Computed values

Within RPBE ΔSCF on r²SCAN+rVV10 geometries, a surface Ru atom (bonded to 9 Ru, and to N of the adsorbate; 0.1 Å above the adsorbate-free surface's top heavy atom) beside intact adsorbed NMe3 on adsorbate-free Ru(0001) (areal coverage of 0.99 per square nanometer) (remark: its lab check passed, but had no case like this) is found to have a BE(Ru 3d5/2) relative to the Fermi edge with single-line experimental calibration of 279.79 eV and a XPS chemical shift of Ru 3d5/2 from the substrate component of -0.20 eV.